With r2SCAN, we obtain for Mn2FeCo5Sn2 (I4/mmm) a formation energy of -0.09 eV/atom. Calculations on SmWN3 (Pna21) with r2SCAN yield a formation energy of -1.18 eV/atom. Calculations on an interstitial He atom in BaLaMgRuO6 (I-4) with r2SCAN yield a binding energy of one added He atom of -1.65 eV, a volume that one added He atom takes up of 7.1 Å³ and a change of the cell's net moment with one He atom added of 0.00 μB. Calculations on a Cu3ZnAlSnO6(1 0 0) slab (C2) with r2SCAN yield a surface energy of 0.88 J/m2. Calculations on In2GeI8 (C2/m) with G0W0 from r2SCAN (with r2SCAN's spin-orbit coupling added) yield a theoretical least direct gap by G0W0 with spin-orbit coupling of 3.01 eV and a theoretical excess of the least direct gap over the band gap by G0W0 with spin-orbit coupling of 0.15 eV. With r2SCAN+U, we obtain for K2MnBAsO6 (P21) a formation energy of -2.09 eV/atom. With HSE06+D3, we obtain for Rb2NaLi4SbTe2 (I4/mmm) a net magnetic moment of 0.00 μB/atom. With r2SCAN, we obtain for an ordered Cu2Cd0.5Zn0.5GeO4(1 0 0) slab (Pbcm) a surface energy of 0.73 J/m2. Calculations on Ba4Sr5Mn8TiO27 (R3m) with r2SCAN, with faces that a learned potential relaxed and DFT didn't yield a formation energy of a 5 nm particle, from slabs that a learned potential relaxed and DFT didn't of -2.574 eV per atom. With r2SCAN, we obtain for a Mn7Fe5Ge6(1 2 0) slab (Amm2) a surface energy of 1.46 J/m2. Calculations on manganese aluminum (MnAl) (P4/nmm) with r2SCAN yield a largest atomic moment of 3.19 μB, a magnetisation of 0.00 T, a size of the spin polarisation at Fermi level of 0.00 % and a lead of parallel spins over the best other order of -105 meV per magnetic atom. Measurements on MnAl (L1_0, P4/mmm) find a saturation magnetisation of 0.704 T. Measurements on MnAl (τ, P4/mmm) find an ordered moment of 1.94 μB (for Mn). With the study of a defect in HSE06 (with r2SCAN's lattice and size correction), we obtain for a substitutional N impurity at the O site in Cu5AuGa2Al4O12 (P2/m) a defect's acceptor level by HSE06, above the valence-band top of 0.38 eV and a defect's deepest level by HSE06, from the nearer band edge of 0.38 eV. With HSEsol, we obtain for Ag4PbMg7Ga4Se16 (P-4) a net magnetic moment of 0.00 μB/atom. Calculations on BaGa2Te4 (Fddd) with r2SCAN+rVV10 yield a formation energy of -0.92 eV/atom. Calculations on Mg2Ir2Zn (I4/mmm) with r2SCAN yield a bulk modulus of 102 GPa. Calculations on Ca2LaCu4O8 (P2/c) with r2SCAN yield a volume of 12.7 Å³/atom.